1. LuIr3B2 (No. 191), p-type transport: r2SCAN+SOC (remark: The undoped crystal's own electrons and holes change the coefficient by 10 μV/K or more up to 10²¹ per cm³ at 300 K, up to 10²¹ at 600 K and up to 10²¹ at 900 K, and the second set's often at heavier doping and lower temperature too. Those values, of which some even have their sign reversed, hang on the overlap, and on giving electrons and holes the same relaxation time. r2SCAN can close a real gap) S at carrier concentration 1e+18 cm⁻³ and T = 300 K -11 uV/K, S at carrier concentration 1e+19 cm⁻³ and T = 300 K -11 uV/K, S at carrier concentration 1e+20 cm⁻³ and T = 300 K -11 uV/K, S at carrier concentration 1e+21 cm⁻³ and T = 300 K -11 uV/K